Calculated properties

According to ωB97M-V/SMD//B3LYP-D4 with no outer waters, aqueous [Cu(C2H3N)(H2O)5]²⁺ (octahedral, doublet, ligand bound by 1 N; ligand, in any protonation state: acetonitrile) has a Wiberg bond index between Cu and the ligand N atom of 0.24, a minimum Cu–water Wiberg bond order of 0.07 and a maximum Cu–OH₂ Wiberg bond index of 0.18.